DFT results

YSc2InN4 (space group Cm, No. 8), uniaxial [100] strain of +1.5% / PET-OMAD-S (machine-learned potential) / strain energy 2.509 meV per atom / σ_uniaxial (tensile > 0) 4.357 GPa
beta-AuMn / DFT (PBEsol) (remark: not the ground state) / incompressibility 134 GPa
NbSe2, ultrathin sheet / DFT-LDA / electronic DOS in a window of about ±0.2 eV centered on the Fermi energy 0.877 states/eV per atom
Cs2RbI3 (space group I4/mmm, No. 139), uniaxial [001] strain of +1.5% / PBE+D3(BJ) / calculated energy gap 3.9 eV
LaAg2 (space group P6/mmm, No. 191) / DFT (r2SCAN) / E_f -0.3 eV/atom
WSe2, ultrathin sheet / PBE0@PBE / ionization potential 5.6 eV
Al2S3 (space group C2/m, No. 12) / DFT (PBE) / average distance from the S site to the atoms in its nearest-neighbour shell 2.376 Å
SnPbZr2O6 (space group Pmm2, No. 25) / DFT-LDA / density ρ 7.185 g/cm3 / lattice parameter a 4.049 Å / b lattice parameter 8.164 Å / lattice parameter c 4.225 Å / average of the 12 shortest interatomic distances from the Sn site 2.905 Å
rhombohedral BaTiO3 / DFT (PBE) (remark: doubtful) / linear birefringence (e-ray index minus o-ray index) -0.146 [expt.: BaTiO3 (P4mm): size of the birefringence 0.064 (single crystal, at 600 nm)]
ScIn2AlO6 (space group Cm, No. 8), uniaxial [100] strain of -1% / MACE-MPA-0 (machine-learned potential) / strain energy 0.475 meV per atom / σ_uniaxial (tensile > 0) -1.161 GPa
MnCo (space group Pm-3m), +1.5% biaxial strain in the (111) plane / MEAM (force field) / average volume per atom 12 Å3/atom
ordered Ga0.5Al0.5Sb (space group Cm, No. 8), uniaxial [001] strain of -1.6% / PET-OMAD-S (machine-learned potential) / average volume per atom 29 Å3/atom